{"compound": "Tl2LuSc5Te10(100) surface", "space_group": "C2/m", "method": "DFT (r2SCAN)", "surface energy per unit area [J/m^2]": 0.3}